amorphous In-Ga oxide (In:Ga = 1:5), O atom (bonded to 3 Ga; 3.48 Å from the defect) at an O vacancy holding two H (charge 0; as two H on metals; the missing O was bonded to 3 Ga; nearest metals Ga at 1.9 Å, Ga at 2.0 Å, Ga at 2.1 Å, Ga at 3.7 Å and Ga at 3.9 Å) by LAK on r²SCAN geometries (remark: such values missed their lab check; a learned potential made the glass) => ¹⁷O quadrupolar coupling constant C_Q 4.96 MHz
amorphous In-Ga-Zn oxide (In:Ga:Zn = 10:1:1), O atom (bonded to 2 In and 1 Ga at 1.85 to 2.20 Å), defect-free, quenched sample 7 by r²SCAN with semicore states (remark: such values missed their lab check; a learned potential made the glass) => ¹⁷O quadrupolar coupling constant C_Q 5.26 MHz
low-density amorphous InGaZnO4 (5.24 g/cm³), O atom (bonded to 1 In, 1 Ga and 2 Zn; 3.76 Å from the defect) at an O vacancy holding one H (charge -1; as H on metal; the missing O was bonded to 1 In, 1 Ga and 1 Zn; nearest metals Ga at 1.5 Å, Zn at 1.7 Å, In at 2.3 Å, Zn at 3.0 Å and Zn at 3.3 Å) by HSE06 on r²SCAN geometries (remark: such values missed their lab check; a learned potential made the glass; it may ionize in a larger cell; metals trap two of the electrons, and in HSE06 such forms are almost never as stable as charge +1) => ¹⁷O quadrupolar coupling constant C_Q -3.16 MHz
amorphous ternary oxide containing gallium and zinc in a mole ratio of 2 to 1, O atom (bonded to 2 Ga and 1 Zn at 1.83 to 2.00 Å), defect-free, quenched sample 4 by LAK on r²SCAN geometries (remark: such values missed their lab check; a learned potential made the glass) => ¹⁷O quadrupolar coupling constant C_Q 5.16 MHz
amorphous ternary oxide containing indium and gallium in a mole ratio of 1 to 2, O atom (bonded to 2 In and 1 Ga at 1.92 to 2.15 Å), defect-free, quenched sample 7 by LAK on r²SCAN geometries (remark: such values missed their lab check; a learned potential made the glass) => ¹⁷O quadrupolar coupling constant C_Q 3.94 MHz
a-In–Ga–Zn–O with cation ratio In:Ga:Zn = 4:1:1, O atom (bonded to 4 In; 3.19 Å from the defect) at an O vacancy holding one H (charge +1; as H on metal; the missing O was bonded to 2 In, 1 Ga and 1 Zn; nearest metals Ga at 1.9 Å, In at 2.3 Å, Zn at 2.5 Å, In at 2.7 Å and In at 3.9 Å) by r2SCAN (remark: such values missed their lab check; a learned potential made the glass) => ¹⁷O quadrupolar coupling constant C_Q 1.99 MHz, asymmetry parameter η of the electric field gradient tensor 0.45
amorphous ternary oxide containing indium and zinc in a mole ratio of 1 to 3, O atom (bonded to 2 In and 1 Zn; 3.71 Å from the defect) at an O vacancy with one H 3.4 Å away (charge -1; as H on metal; the missing O was bonded to 4 Zn; the metals nearest to the vacant site are In at 1.8 Å, Zn at 1.9 Å, Zn at 1.9 Å, Zn at 2.7 Å and Zn at 3.1 Å) by HSE06 on r²SCAN geometries (remark: such values missed their lab check; a learned potential made the glass; it may ionize in a larger cell; metals trap two of the electrons, and in HSE06 such forms are almost never as stable as charge +1; the sign means little, as η is near 1) => ¹⁷O quadrupolar coupling constant C_Q -3.22 MHz
a-Ga2O3, O atom (bonded to 3 Ga; 3.52 Å from the defect) at an O vacancy holding two H (charge +2; as one H on metal and a hydroxyl; the missing O was bonded to 3 Ga; nearest metals Ga at 1.9 Å, Ga at 2.3 Å, Ga at 2.5 Å, Ga at 2.7 Å and Ga at 2.9 Å) by r2SCAN (remark: such values missed their lab check; a learned potential made the glass) => ¹⁷O quadrupolar coupling constant C_Q 4.70 MHz, asymmetry parameter η of the electric field gradient tensor 0.31
amorphous ternary oxide containing indium and gallium in a mole ratio of 3 to 1, O atom (bonded to 4 In; to 3 In without the defect; 3.75 Å from the defect) at interstitial H (charge -1; as a hydroxyl; nearest metals Ga at 2.4 Å, In at 2.4 Å, In at 2.5 Å, In at 2.7 Å and In at 3.5 Å) by HSE06 on r²SCAN geometries (remark: such values missed their lab check; a learned potential made the glass; metals trap two of the electrons, and in HSE06 such forms are almost never as stable as charge +1; includes a lasting rearrangement of the glass) => ¹⁷O quadrupolar coupling constant C_Q 4.27 MHz
amorphous ternary oxide containing indium and zinc in a mole ratio of 2 to 1, O atom (bonded to 3 In and 1 Zn at 1.87 to 2.35 Å), defect-free, quenched sample 3 by r²SCAN with semicore states (remark: such values missed their lab check; a learned potential made the glass) => ¹⁷O quadrupolar coupling constant C_Q 1.90 MHz
amorphous ternary oxide containing gallium and zinc in a mole ratio of 1 to 5, O atom (bonded to 3 Zn at 1.87 to 1.90 Å), defect-free, quenched sample 3 by r²SCAN with semicore states (remark: such values missed their lab check; a learned potential made the glass) => ¹⁷O quadrupolar coupling constant C_Q 2.63 MHz
a-In–Ga–Zn–O with cation ratio In:Ga:Zn = 2:3:1, O atom (bonded to 2 Ga and 1 Zn; to 3 Ga without the defect; 3.20 Å from the defect) at an O vacancy with one H 3.9 Å away (charge -1; as H on metal; the missing O was bonded to 1 In, 2 Ga and 1 Zn; the metals nearest to the vacant site are Zn at 1.5 Å, Ga at 1.8 Å, Ga at 2.1 Å, Zn at 2.6 Å and In at 3.6 Å) by HSE06 on r²SCAN geometries (remark: such values missed their lab check; a learned potential made the glass; metals trap two of the electrons, and in HSE06 such forms are almost never as stable as charge +1; the sign means little, as η is near 1) => ¹⁷O quadrupolar coupling constant C_Q 4.69 MHz
amorphous ternary oxide containing gallium and zinc in a mole ratio of 1 to 2, O atom (bonded to 3 Zn; 3.89 Å from the defect) at interstitial H (charge -1; as H on metal; nearest metals Zn at 1.6 Å, Zn at 1.7 Å, Zn at 2.0 Å, Zn at 2.7 Å and Zn at 3.4 Å) by HSE06 on r²SCAN geometries (remark: such values missed their lab check; a learned potential made the glass; usually not the lowest form at this charge; the sign means little, as η is near 1) => ¹⁷O quadrupolar coupling constant C_Q 4.16 MHz
amorphous In-Ga oxide (In:Ga = 1:1), O atom (bonded to 1 In and 2 Ga; 3.20 Å from the defect) at an O vacancy (charge +2; the missing O was bonded to 1 In and 2 Ga; nearest metals Ga at 2.1 Å, In at 2.3 Å, Ga at 2.4 Å, Ga at 3.0 Å and In at 3.5 Å) by HSE06 on r²SCAN geometries (remark: such values missed their lab check; a learned potential made the glass) => ¹⁷O quadrupolar coupling constant C_Q 5.27 MHz
a-In–Ga–Zn–O with cation ratio In:Ga:Zn = 2:1:3, O atom (bonded to 1 Ga and 4 Zn at 1.85 to 2.41 Å), defect-free, quenched sample 4 by LAK on r²SCAN geometries (remark: such values missed their lab check; a learned potential made the glass) => ¹⁷O quadrupolar coupling constant C_Q -1.50 MHz
a-In–Ga–Zn–O with cation ratio In:Ga:Zn = 3:1:1, O atom (bonded to 2 In and 2 Zn; 3.08 Å from the defect) at an O vacancy holding one H (charge -1; as H on metal; the missing O was bonded to 2 In and 2 Zn; nearest metals Zn at 1.7 Å, In at 2.2 Å, Zn at 2.3 Å, In at 2.6 Å and Zn at 3.7 Å) by LAK on r²SCAN geometries (remark: such values missed their lab check; a learned potential made the glass; it may ionize in a larger cell; metals trap two of the electrons, and in HSE06 such forms are almost never as stable as charge +1) => ¹⁷O quadrupolar coupling constant C_Q 3.34 MHz
a-In–Ga–Zn–O with cation ratio In:Ga:Zn = 1:4:1, O atom (bonded to 3 Ga; 3.49 Å from the defect) at an O vacancy (charge +2; the missing O was bonded to 3 Ga; nearest metals Ga at 2.4 Å, Ga at 2.7 Å, Ga at 2.9 Å, Ga at 3.3 Å and Ga at 3.5 Å) by HSE06 on r²SCAN geometries (remark: such values missed their lab check; a learned potential made the glass) => ¹⁷O quadrupolar coupling constant C_Q 6.39 MHz
a-In–Ga–Zn–O with cation ratio In:Ga:Zn = 3:2:1, O atom (bonded to 2 In, 1 Ga and 1 Zn; 3.54 Å from the defect) at an O vacancy holding two H (charge +2; as one H on metal and a hydroxyl; the missing O was bonded to 2 In and 2 Ga; nearest metals Ga at 1.7 Å, In at 2.3 Å, In at 2.4 Å, Ga at 2.6 Å and In at 3.5 Å) by HSE06 on r²SCAN geometries (remark: such values missed their lab check; a learned potential made the glass) => ¹⁷O quadrupolar coupling constant C_Q 3.12 MHz
amorphous In-Zn oxide (In:Zn = 1:2), O atom (bonded to 4 In; 2.32 Å from the defect) at interstitial H (charge +1; as a hydroxyl; nearest metals Zn at 2.3 Å, In at 2.5 Å, In at 2.6 Å, In at 2.8 Å and In at 2.9 Å) by HSE06 on r²SCAN geometries (remark: such values missed their lab check; a learned potential made the glass) => ¹⁷O quadrupolar coupling constant C_Q 1.38 MHz
amorphous Ga-Zn oxide (Ga:Zn = 1:1), O atom (bonded to 2 Ga and 2 Zn; to 2 Ga and 1 Zn without the defect; 2.37 Å from the defect) at an O vacancy (charge +2; the missing O was bonded to 2 Ga and 1 Zn; nearest metals Zn at 1.6 Å, Ga at 2.2 Å, Ga at 2.6 Å, Zn at 3.2 Å and Ga at 3.3 Å) by LAK on r²SCAN geometries (remark: such values missed their lab check; a learned potential made the glass; includes a lasting rearrangement of the glass) => ¹⁷O quadrupolar coupling constant C_Q 3.34 MHz
amorphous ternary oxide containing gallium and zinc in a mole ratio of 5 to 1, O atom (of a hydroxyl; neighbours Ga at 1.89 Å (which has 5 O), Ga at 1.89 Å (4 O); H at 1.001 Å; 1.0 Å from the defect) at interstitial H (charge -1; as a hydroxyl; nearest metals Ga at 2.4 Å, Ga at 2.5 Å, Ga at 2.5 Å, Ga at 2.6 Å and Zn at 2.6 Å) by HSE06 on r²SCAN geometries (remark: such values missed their lab check; a learned potential made the glass; metals trap two of the electrons; includes a lasting rearrangement of the glass) => ¹⁷O quadrupolar coupling constant C_Q 7.22 MHz, asymmetry parameter η of the electric field gradient tensor 0.24
amorphous ternary oxide containing indium and zinc in a mole ratio of 1 to 5, O atom (bonded to 4 Zn; 3.18 Å from the defect) at interstitial H (charge +1; as a hydroxyl; nearest metals Zn at 2.3 Å, Zn at 2.4 Å, Zn at 2.6 Å, Zn at 2.7 Å and Zn at 2.8 Å) by LAK on r²SCAN geometries (remark: such values missed their lab check; a learned potential made the glass; includes a lasting rearrangement of the glass) => ¹⁷O quadrupolar coupling constant C_Q -1.80 MHz
amorphous ternary oxide containing indium and zinc in a mole ratio of 5 to 1, O atom (bonded to 4 In; 2.98 Å from the defect) at interstitial H (charge -1; as a hydroxyl; nearest metals In at 2.6 Å, In at 2.6 Å, In at 2.7 Å, Zn at 2.9 Å and In at 2.9 Å) by HSE06 on r²SCAN geometries (remark: such values missed their lab check; a learned potential made the glass; it may ionize in a larger cell; metals trap two of the electrons, and in HSE06 such forms are almost never as stable as charge +1; includes a lasting rearrangement of the glass) => ¹⁷O quadrupolar coupling constant C_Q -2.07 MHz
a-In–Ga–Zn–O with cation ratio In:Ga:Zn = 5:1:6, O atom (bonded to 3 In at 2.07 to 2.16 Å), defect-free, quenched sample 6 by r²SCAN with semicore states (remark: such values missed their lab check; a learned potential made the glass) => ¹⁷O quadrupolar coupling constant C_Q 2.78 MHz